1. gas-phase protolysis Sc(Me-amd)Cp2 + N2H4 → Sc(Me-amd)(NH2NH)Cp + CpH, Me-amd: N,N'-dimethylacetamidinate: r2SCAN-D4//ωB97X-D3(BJ) (remark: the same calculation in ωB97M-V missed its lab check on transition metals' reaction enthalpies) heat of reaction ΔH at 298 K 58.6 kJ mol⁻¹
2. the gas-phase protolysis TaI5 + CH3CH(CH3)OH → Ta(CH3CH(CH3)O)I4 + HI: PBE0-D3(BJ)//ωB97X-D3(BJ) (remark: the same calculation in ωB97M-V missed its lab check on transition metals' reaction enthalpies) heat of reaction ΔH at 298 K -53.7 kJ mol⁻¹
3. gas-phase abstraction from IrH(CO)$_4$ by NH$_2$ to form Ir(CO)$_4$ and NH$_3$: PBE0-D3(BJ)//ωB97X-D3(BJ) (remark: the same calculation in ωB97M-V missed its lab check on transition metals' reaction enthalpies; strong spin-orbit coupling is left out) heat of reaction ΔH at 298 K -143.6 kJ mol⁻¹
4. bimolecular gas-phase abstraction step F + SiH(CH$_3$)$_3$ → SiH(CH$_2$)(CH$_3$)$_2$ + HF: CCSD(T)//ωB97X-D3(BJ) heat of reaction ΔH at 298 K -143.9 kJ mol⁻¹
5. the gas-phase protolysis WBr4F + HF → WBr3F2 + HBr: PW6B95-D3(BJ)//ωB97X-D3(BJ) (remark: the same calculation in ωB97M-V missed its lab check on transition metals' reaction enthalpies; strong spin-orbit coupling is left out) heat of reaction ΔH at 298 K -8.3 kJ mol⁻¹
6. insertion reaction TaBr$_5$ + SiHCl → Ta(SiHBrCl)Br$_4$ in the gas phase: PBE0-D3(BJ)//ωB97X-D3(BJ) (remark: the same calculation in ωB97M-V missed its lab check on transition metals' reaction enthalpies; the bond is only partly broken in the product) heat of reaction ΔH at 298 K -193.1 kJ mol⁻¹
7. protonolysis reaction SiHCl(CH$_3$)$_2$(g) + HCl(g) → SiHCl$_2$CH$_3$(g) + CH$_4$(g): ωB97M-V//ωB97X-D3(BJ) heat of reaction ΔH at 298 K -94.1 kJ mol⁻¹, reaction free energy ΔG at 100 °C and 1 bar -91.8 kJ mol⁻¹, reaction free energy ΔG at 200 °C and 1 bar -91.0 kJ mol⁻¹, reaction free energy ΔG at 300 °C and 1 bar -90.0 kJ mol⁻¹, reaction free energy ΔG at 400 °C and 1 bar -88.8 kJ mol⁻¹
8. the gas-phase reaction Zn(C2H5)2 → ZnH(C2H5) + C2H4: rev-vdW-DF2//PBE0-D3(BJ) (remark: the same calculation in ωB97M-V missed its lab check) ΔH$_{rxn}$ at 298 K 96.9 kJ mol⁻¹
9. the gas-phase oxidative addition Rh(C2H4)2(acac) + N2H4 → Rh(C2H4)2(acac)(NH2)2, acac: acetylacetonate: PW6B95-D3(BJ)//ωB97X-D3(BJ) (remark: the same calculation in ωB97M-V missed its lab check on transition metals' reaction enthalpies) heat of reaction ΔH at 298 K 25.7 kJ mol⁻¹
10. gas-phase proton-transfer reaction W(OH)Br4 + H2O → W(OH)2Br3 + HBr: PW6B95-D3(BJ)//ωB97X-D3(BJ) (remark: the same calculation in ωB97M-V missed its lab check on transition metals' reaction enthalpies; strong spin-orbit coupling is left out) heat of reaction ΔH at 298 K -0.9 kJ mol⁻¹
11. formation of MoH(CH$_2$CHCHCH$_2$)$_2$(SiHCl$_2$) from Mo(CH$_2$CHCHCH$_2$)$_2$ and SiH$_2$Cl$_2$ by gas-phase oxidative addition: r2SCAN-D4//ωB97X-D3(BJ) (remark: the same calculation in ωB97M-V missed its lab check on transition metals' reaction enthalpies; the bond is only partly broken in the product) heat of reaction ΔH at 298 K -184.9 kJ mol⁻¹
12. protonolysis reaction Al(CH$_3$)$_2$Cl(g) + PH$_3$(g) → Al(CH$_3$)(PH$_2$)Cl(g) + CH$_4$(g): PW6B95-D3(BJ)//ωB97X-D3(BJ) heat of reaction ΔH at 298 K -47.6 kJ mol⁻¹